Crystal, Symmetry, Case, Functional, Remark, Surface energy per unit area [J/m^2]
CsO3Cl(11-20) slab, R3m, 12.7-Å-thick slab, LDA, doubtful: it includes the strain energy of another functional's geometry, 0.23